Simulation summary

* MgLu in Pm-3m, cubic: rev-vdW-DF2 (remark: without LO-TO splitting) highest zone-center phonon frequency 224 cm-1